Simulation summary

PBE0-D3(BJ)//ωB97X-D3(BJ) run on gas-phase dissociative electron attachment e⁻ + AlMe(nPr) → AlMe + nPr⁻ (remark: not checked against measurements) finished: thermochemical threshold at 0 K = 1.92 eV
PBE0-D3(BJ)//ωB97X-D3(BJ) run on the gas-phase dissociative ionization e⁻ + GaMe(NMe3) → GaMe + NMe3⁺ + 2 e⁻ (remark: not checked against measurements) finished: thermochemical threshold at 0 K = 8.04 eV
B2GP-PLYP-D3(BJ)//ωB97X-D3(BJ) run on the gas-phase dissociative ionization e⁻ + RuCpH(CO)2 → RuCpH(CO)⁺ + CO + 2 e⁻ (remark: not checked against measurements) finished: thermochemical threshold at 0 K = 10.03 eV
ωB97M-V//ωB97X-D3(BJ) run on ion-pair production in the gas phase (e + TiI3 → TiI2⁺ + I⁻ + e) (remark: not checked against measurements) finished: thermochemical threshold at 0 K = 7.74 eV
ωB97M-V//ωB97X-D3(BJ) run on the gas-phase dissociative electron attachment e⁻ + WH2F3 → WH2F2 + F⁻ (remark: not checked against measurements; a ground state's spin is unsure) finished: thermochemical threshold at 0 K = 1.37 eV
CCSD(T)//ωB97X-D3(BJ) run on gas-phase dissociative electron attachment e⁻ + SbH2(iPr) → SbH2 + iPr⁻ (remark: not checked against measurements) finished: thermochemical threshold at 0 K = 2.36 eV
B2GP-PLYP-D3(BJ)//ωB97X-D3(BJ) run on gas-phase dissociative electron attachment e⁻ + MoO2(NEtMe) → MoO(NEtMe) + O⁻ (remark: not checked against measurements) finished: thermochemical threshold at 0 K = 5.48 eV
B2GP-PLYP-D3(BJ)//ωB97X-D3(BJ) run on ion-pair production in the gas phase (e + GaCl2(NH2) → GaCl(NH2)⁺ + Cl⁻ + e) (remark: not checked against measurements) finished: thermochemical threshold at 0 K = 8.23 eV
r2SCAN-D4//ωB97X-D3(BJ) run on gas-phase dissociative electron attachment e⁻ + InMeF(dmp) → InF(dmp)⁻ + CH3, dmp: 3-dimethylaminopropyl (remark: not checked against measurements) finished: thermochemical threshold at 0 K = 1.09 eV
PBE0-D3(BJ)//ωB97X-D3(BJ) run on electron-induced loss of a singly charged fluorine cation from gas-phase SiFI3 leaving neutral SiI3 and 2 free electrons (remark: not checked against measurements) finished: thermochemical threshold at 0 K = 23.30 eV
ωB97M-V//ωB97X-D3(BJ) run on electron-impact dissociative attachment of SiCl2BrI gas forming SiCl2I and Br⁻ (remark: not checked against measurements) finished: thermochemical threshold at 0 K = 0.55 eV
PBE0-D3(BJ)//ωB97X-D3(BJ) run on dissociative electron attachment to gas-phase AsO(OH)2 producing AsO(OH)⁻ and OH (remark: not checked against measurements) finished: thermochemical threshold at 0 K = 0.64 eV
CCSD(T)//ωB97X-D3(BJ) run on the gas-phase dissociative electron attachment e⁻ + SeOBr2 → SeBr2⁻ + O (remark: not checked against measurements) finished: thermochemical threshold at 0 K = 1.09 eV
r2SCAN-D4//ωB97X-D3(BJ) run on dissociative (e,2e) ionization of gas-phase B(SiH3)2 to SiH3⁺ and neutral B(SiH3) (remark: not checked against measurements; a structure keeps a stray imaginary mode) finished: thermochemical threshold at 0 K = 11.73 eV
CCSD(T)//ωB97X-D3(BJ) run on the gas-phase dissociative electron attachment e⁻ + CoBr3 → CoBr2 + Br⁻ (remark: not checked against measurements; some of this molecule's thresholds have a large triples correction) finished: thermochemical threshold at 0 K = -1.91 eV
CCSD(T)//ωB97X-D3(BJ) run on the gas-phase ion-pair formation e⁻ + SiCl2(PH3) → SiCl2⁻ + PH3⁺ + e⁻ (remark: not checked against measurements) finished: thermochemical threshold at 0 K = 8.91 eV
B2GP-PLYP-D3(BJ)//ωB97X-D3(BJ) run on gas-phase dissociative ionization e⁻ + cyclohexanone → C6H9O⁺ (SMILES O=C1[CH]CCCC1) (rearranged) + H + 2 e⁻ (remark: this method's mean absolute error is over its lab check's limit) finished: thermochemical threshold at 0 K = 11.24 eV
PBE0-D3(BJ)//ωB97X-D3(BJ) run on dissociative (e,2e) ionization of gas-phase RhCl2(OH) to OH⁺ and neutral RhCl2 (remark: not checked against measurements; a ground state's spin is unsure) finished: thermochemical threshold at 0 K = 15.06 eV
CCSD(T)//ωB97X-D3(BJ) run on gas-phase dissociative ionization e⁻ + GaH3(NHMe2) → GaH2(NHMe2) + H⁺ + 2 e⁻ (remark: not checked against measurements) finished: thermochemical threshold at 0 K = 17.18 eV
CCSD(T)//ωB97X-D3(BJ) run on gas-phase dissociative electron attachment e⁻ + SiMeCl3 → SiCl3 + CH3⁻ (remark: not checked against measurements) finished: thermochemical threshold at 0 K = 3.97 eV
r2SCAN-D4//ωB97X-D3(BJ) run on dissociative ionization of gas-phase C2F5I by electron impact to give C2F5⁺ + I + 2e⁻, parent molecule: pentafluoroiodoethane finished: thermochemical threshold at 0 K = 11.42 eV
r2SCAN-D4//ωB97X-D3(BJ) run on the gas-phase dissociative electron attachment e⁻ + TeHEt → TeEt + H⁻ (remark: not checked against measurements) finished: thermochemical threshold at 0 K = 1.99 eV
r2SCAN-D4//ωB97X-D3(BJ) run on gas-phase dissociative ionization e⁻ + InMe(NH2) → InMe + NH2⁺ + 2 e⁻ (remark: not checked against measurements) finished: thermochemical threshold at 0 K = 12.75 eV
B2GP-PLYP-D3(BJ)//ωB97X-D3(BJ) run on the gas-phase dissociative electron attachment e⁻ + InHEt → InEt⁻ + H (remark: not checked against measurements) finished: thermochemical threshold at 0 K = 1.14 eV